Computed values

Within r²SCAN+rVV10, polar o-phase HfO2 (Pca2_1) doped with Sc on 6.25% of cation sites, with 1.56% of the O sites vacant for charge compensation and a further 1.56% vacant uncompensated (0 GPa, one Hf30Sc2O62 quasirandom supercell, spatially uniform +P to −P switching, cross-plane oxygen motion through Pbcm) is found to have a volume per cation site (at the transition state) of 32.22 Å³ and a computed band gap (at the transition state) of 1.41 eV.
Within optB88-vdW//rev-vdW-DF2, the reaction Ta(CH3O)(NH3)* → Ta(CH3OH)(NH2)* on N-terminated ε-TaN(10-11) (remark: this method puts whole depositions too far uphill) is found to have a reaction energy (each species adsorbed separately) of 0.61 eV.
Within PBEsol, the asymmetric 52.2° grain boundary (3 -4 0)/(2 -11 10) (Σ75) in fcc Ag (remark: not checked against measurements; a lower structure may exist; sensitive to the k-points; may depend on the cell's size) is found to have a grain boundary energy of 0.64 J/m².
Within r²SCAN on r²SCAN+rVV10 geometries, the reaction In-O + H2O → In-OH + H-O of one molecule with one In-O bond in non-crystalline In2O3 (single 2.02 Å bond picked for low TS energy, attacked In 6-fold coordinated by O, leaving O 3-fold coordinated by In with its other bonds at 98° and 138° to this one) (remark: not checked against measurements; a learned potential made the glass; other bonds change too; the search is unsure in glasses with a metal) is found to have an energy of the molecule beside the bond before it reacts (relative to the free gas and the empty glass) of -0.14 eV.
an O vacancy near the interface of nitrided SiO2 on the polar faces of 4H-SiC (1.5 Å into the amorphous SiO2 from interface 2, the C face, (000-1), of 4H-SiC against nitrided SiO2, at a site bonded to 2 Si) was studied in HSE06 (remark: one site in one model; this method missed its lab check), where its isotropic Si-29 hyperfine coupling of the atom with the most spin (charge state +1) equals -972.5 MHz.
the rock-salt TaC(001) / fcc Cu(111) junction (listed from the bottom up, matched at 5:9 surface cells, strained by up to 1%, each crystal's close-packed rows turned from the last one's by 16°) was studied in PBEsol (remark: the same calculation in r2SCAN missed its lab check; an idealized interface), where its work of adhesion (between the lower TaC and the upper Cu) equals 2.16 J/m².
Within ωB97X-D3(BJ), gaseous TaH⁺ (quartet, cation of: tantalum monohydride) is found to have a zero-point energy of 0.123 eV and a harmonic wavenumber of 1977 cm-1.
gaseous RhH2Cl (name: chlorodihydridorhodium) was studied in ωB97M-V//ωB97X-D3(BJ) (remark: not checked against measurements; a species has a lower, rearranged form; a ground state's spin is unsure), where its adiabatic ionization energy (the cation is rearranged) equals 9.19 eV.
Within transition-state theory on CCSD(T)//PBE0-D3(BJ), the gas-phase reaction SiH3(NsBu2) + HF → SiH2F(NsBu2) + H2 (remark: not checked against measurements; the barrier from the reactants' complex may be much higher) is found to have a log10 of the rate per molecule in s⁻¹ under 100 Pa of the co-reactant (200 °C) of -11.0, a log10 of the rate per molecule in s⁻¹ under 100 Pa of the co-reactant (300 °C) of -8.7 and a log10 of the rate per molecule in s⁻¹ under 100 Pa of the co-reactant (400 °C) of -7.0.
Aluminum at the tin position in rutile SnO2 (charge +1, spin 1, about C1 symmetry, nucleus: Sn with 6 O at 2.03 to 2.25 Å, 2.25 Å from the atom with the most spin, mean of 2 alike) was studied in DD-PBE0 on HSE06 geometries, where its net spin on the atom (in its Voronoi cell) equals -0.006 electrons.
Within PBE0-D3(BJ), the gas-phase reaction YCp2F → YCp2 + F (remark: not checked against measurements) is found to have a bond dissociation enthalpy at 298 K of 645.5 kJ/mol and a reaction entropy at 298 K and 1 bar of 126 J/(mol K).
Within RPBE, F segregated to the coincidence interface between Rh(111) and TiN(001) (areal solute density 1/1.00 nm⁻², commensurate 16:11 surface cells, θ = 4.3°, ε(TiN) = 2.4%, -0.8%) (remark: the same calculation in r2SCAN missed its lab check; an idealized interface, with no sites tried inside the TiN) is found to have a Rice-Wang change in the work of separation per solute atom (negative if embrittling) (solute on the Rh fracture surface) of -1.17 eV.
Hydrogen at the oxygen position in body-centered tetragonal NbO2 [No. 88] (Wyckoff position 16f, coordinated by 3 Nb at 2.04 Å on average) was studied in r²SCAN with HSE06 band edges (remark: a lower state may be missing; a further charge may be stable; this method missed its lab check), where its highest stable charge equals 1 e.
the gas-phase reaction AlBr → Al + Br was studied in ωB97M(2)//PBE0-D3(BJ) (remark: not checked against measurements), where its reaction enthalpy at 298 K equals 442.3 kJ/mol.
An inhibitor layer of (dimethylamino)trimethylsilane (bound by SiMe3(NMe2) → SiC3H9* + C2H6N*) on bare C54-TiSi2(001) (1.57 nm² cell) was studied in r²SCAN+rVV10 (remark: this method missed its lab check on layers' densities and losses; the slab has a lower form), where its saturation coverage (until sites run out or further molecules gain over 0.5 eV less than the first) equals 1.3 molecules per nm².
gaseous TiCp⁺ (triplet, cation of: (cyclopentadienyl)titanium) was studied in PBE0-D3(BJ)//ωB97X-D3(BJ) (remark: the singlet is spin-contaminated, so the true gap is probably about twice this), where its electronic energy of the singlet relative to the triplet equals 0.39 eV.